Simulation summary

formula	space group	case	method	remark	result
Ag2 Au1 Bi6 Pd1	P2, no. 3	-	MACE-MPA-0 (machine-learned potential)	-	minimum optical phonon frequency ω_min at the Γ point (imaginary modes negative) 19.43 cm-1
ordered In0.625Ga0.375P	C2/m, no. 12	-	r2SCAN	-	mass per unit volume 5.555 g/cm3; average nearest-neighbour interatomic distance 2.605 Å; lattice constant a 13.13 Å; unit cell dimension b 7.595 Å; unit cell dimension c 6.550 Å; conventional unit-cell parameter β 109.3 degrees
Ba3 S1 Se2	P-3m1, no. 164	(11-20) biaxial strain, ε = +2%	HSE06	-	cell volume per atom 36.1 Å3/atom
Se2 Si1	P-3m1, no. 164	-	HISS	-	computed Eg (direct) 1.995 eV
Br2 Cl4 Rb2 Te1	I4/mmm, no. 139	-	PET-MAD-S 1.6 (machine-learned potential)	without LO-TO splitting	highest Γ-point phonon frequency 273 cm-1
Cd1 Mg1 Rh8 Sn2 Zn4	I4/mmm, no. 139	keeping the MgCdRh8Zn4Ge2 lattice	HSE06	-	computed bandgap energy 0.00 eV
Se8 Sn1 Ta2 V1	P3m1, no. 156	-1% [11-20] uniaxial strain	r2SCAN+rVV10	-	total magnetic moment per atom 0.10 μ_B/atom
Bi2 K1 O6 Ru1	R3, no. 146	-	SevenNet-l3i5 (machine-learned potential)	without LO-TO splitting	highest Γ-point phonon frequency 542 cm-1
Au1 F6 P1	Fm-3m, no. 225	-	RPA@r2SCAN	doubtful: it includes the strain energy of another functional's geometry	ΔEf -2.02 eV atom⁻¹
C3H20N4O10	Fmm2, no. 42	-	DD-RSH-CAM	-	computed Eg (direct) 9.856 eV
C3 Ta2 W2	C2/m, no. 12	-	BLYP	-	DOS within ~0.2 eV of EF 0.330 states/eV per atom
Au2 Ca1 Ge1 S2 Se2	C2, no. 5	(100) biaxial strain, ε = +1.2%	LDA	-	computed Eg (direct) 1.203 eV